Calculated properties

Calculations on an O atom (neighbours Zn at 1.96 Å (which has 5 O), Zn at 2.01 Å (4 O), In at 2.11 Å (5 O), Ga at 2.18 Å (5 O); 3.49 Å from the defect) at an O vacancy holding one H (charge 0; as H on metal; the missing O was bonded to 2 In, 1 Ga and 1 Zn; nearest metals Ga at 2.1 Å, In at 2.2 Å, Zn at 2.3 Å, In at 2.3 Å and Zn at 3.3 Å) in amorphous InGaZnO4 with r²SCAN (remark: a learned potential made the glass; the structure isn't a minimum in HSE06; it may ionize in a larger cell; this form is never the stable one in HSE06) yield an integrated s spin density within the atom's PAW sphere of 0.009 electrons and a p component of the local spin magnetization in the PAW sphere of 0.061 electrons.

Calculations on a Zn atom (neighbours O at 1.92, 1.93 and 2.04 Å; nearest metal In at 2.88 Å; 1.83 Å from the defect) at an O vacancy (charge +1; the missing O was bonded to 3 In and 1 Zn; nearest metals Zn at 1.8 Å, In at 2.3 Å, In at 2.5 Å, In at 2.8 Å and In at 2.9 Å) in amorphous In-Ga-Zn-O (In:Ga:Zn = 5:1:6) with LAK on r2SCAN geometries (remark: a learned potential made the glass; it may ionize in a larger cell; this form is never the stable one in HSE06) yield an integrated s spin density within the atom's PAW sphere of 0.050 electrons, a p component of the local spin magnetization in the PAW sphere of 0.045 electrons and a d component of the site-projected spin magnetisation (PAW sphere) of 0.002 electrons.

Calculations on an O atom (neighbours Ga at 1.91 Å (which has 4 O), Zn at 1.93 Å (3 O), Zn at 2.17 Å (4 O), In at 2.58 Å (6 O); 2.42 Å from the defect) at interstitial H (charge 0; as H on metal; nearest metals Zn at 1.8 Å, Zn at 1.8 Å, Ga at 2.5 Å, Zn at 2.9 Å and Zn at 3.0 Å) in amorphous In-Ga-Zn-O (In:Ga:Zn = 1:1:2) with r²SCAN (remark: a learned potential made the glass; the structure isn't a minimum in HSE06; this form is never the stable one in HSE06) yield an integrated s spin density within the atom's PAW sphere of 0.004 electrons and a p component of the local spin magnetization in the PAW sphere of 0.097 electrons.

With HSE06 on r2SCAN geometries, we obtain for an In atom (neighbours O at 2.12, 2.14, 2.18, 2.23, 2.31 and 2.32 Å; nearest metal Zn at 3.00 Å; 4.84 Å from the defect) at an O vacancy (charge +1; the missing O was bonded to 2 In and 2 Zn; nearest metals In at 2.0 Å, Zn at 2.3 Å, Zn at 2.5 Å, In at 2.7 Å and Zn at 3.2 Å) in amorphous indium zinc oxide with an atomic In:Zn ratio of 1:2 (remark: a learned potential made the glass; it may ionize in a larger cell; this form is never the stable one in HSE06) an integrated s spin density within the atom's PAW sphere of 0.003 electrons, a p component of the local spin magnetization in the PAW sphere of 0.000 electrons and a d component of the site-projected spin magnetisation (PAW sphere) of 0.001 electrons.

With HSE06 on r2SCAN geometries, we obtain for a Zn atom (neighbours O at 2.00, 2.01, 2.02, 2.19 and 2.45 Å; H at 1.72 Å; nearest metal Ga at 2.95 Å; 1.72 Å from the defect) at interstitial H (charge 0; as H on metal; nearest metals Zn at 1.7 Å, Zn at 1.8 Å, Ga at 3.2 Å, Ga at 3.3 Å and Ga at 3.3 Å) in amorphous gallium zinc oxide with an atomic Ga:Zn ratio of 1:1 (remark: a learned potential made the glass; the structure isn't a minimum in HSE06; this form is never the stable one in HSE06) an integrated s spin density within the atom's PAW sphere of -0.008 electrons, a p component of the local spin magnetization in the PAW sphere of 0.003 electrons and a d component of the site-projected spin magnetisation (PAW sphere) of 0.081 electrons.

Calculations on an In atom (neighbours O at 2.11, 2.14, 2.17, 2.23, 2.24 and 2.33 Å; nearest metal Ga at 3.21 Å; 4.48 Å from the defect) at an O vacancy (charge +1; the missing O was bonded to 3 In and 1 Ga; nearest metals In at 1.9 Å, Ga at 2.2 Å, In at 2.7 Å, In at 3.4 Å and In at 3.6 Å) in amorphous In-Ga-Zn-O (In:Ga:Zn = 2:1:1) with HSE06 on r2SCAN geometries (remark: a learned potential made the glass; this form is never the stable one in HSE06) yield an integrated s spin density within the atom's PAW sphere of 0.001 electrons, a p component of the local spin magnetization in the PAW sphere of 0.001 electrons and a d component of the site-projected spin magnetisation (PAW sphere) of 0.001 electrons.

Calculations on an O atom (neighbours Ga at 1.87 Å (which has 3 O), Zn at 1.92 Å (4 O), Zn at 2.06 Å (4 O), Zn at 2.19 Å (4 O); 2.81 Å from the defect) at an O vacancy (charge +1; the missing O was bonded to 2 Ga and 1 Zn; nearest metals Ga at 1.6 Å, Zn at 2.0 Å, Ga at 2.9 Å, Zn at 3.0 Å and Ga at 3.4 Å) in amorphous Ga-Zn oxide (Ga:Zn = 1:5) with r²SCAN (remark: a learned potential made the glass; this form is never the stable one in HSE06) yield an integrated s spin density within the atom's PAW sphere of 0.007 electrons and a p component of the local spin magnetization in the PAW sphere of 0.064 electrons.

With HSE06 on r2SCAN geometries, we obtain for an O atom (neighbours Zn at 1.96 Å (which has 3 O), Zn at 1.99 Å (4 O), Zn at 2.03 Å (4 O), Zn at 2.28 Å (5 O); 6.05 Å from the defect) at an O vacancy holding one H (charge 0; as H on metal; the missing O was bonded to 1 In and 2 Zn; nearest metals Zn at 1.8 Å, In at 2.2 Å, Zn at 2.5 Å, Zn at 2.8 Å and Zn at 3.0 Å) in amorphous In-Ga-Zn-O (In:Ga:Zn = 1:3:6) (remark: a learned potential made the glass; it may ionize in a larger cell; this form is never the stable one in HSE06) an integrated s spin density within the atom's PAW sphere of 0.005 electrons and a p component of the local spin magnetization in the PAW sphere of 0.030 electrons.